First-principles data

| Compound | Symmetry | Method | Result |
|---|---|---|---|
| Ba4Nb2O9 | P63/m | r2SCAN with the gap of HSE06, with independent particles | highest principal long-wave refractive index 1.97; energy of the single oscillator that stands for its dispersion 9.2 eV |
| CsTiVF$_{6}$ | Imma, no. 74 | r2SCAN+U | density 3.87 g/cm³; energy above competing phases -6 meV/atom |
| Co$_{2}$NiGe$_{2}$ | Pmma, no. 51 | DFT (r2SCAN) | largest atomic moment 0.59 μB; magnetisation 0.14 T; size of the spin polarisation at Fermi level 6 %; lead of parallel spins over the best other order 7 meV per magnetic atom |
| Sr$_{2}$AuSb | Fm-3m, no. 225 | r2SCAN's bands fitted to HSE06's (with spin-orbit coupling) | band gap of the bands used, in HSE06 with spin-orbit coupling 0.70 eV |